Simulation summary

r2SCAN meta-GGA predicts that interstitial Au in FeSi-type RuSi in P213 has a nearest-neighbor Au-Si distance (charge state +1) of 2.22 angstrom, a nearest-neighbor Au-Si distance (charge state 0) of 2.22 angstrom and a nearest-neighbor Au-Si distance (charge state -1) of 2.21 angstrom.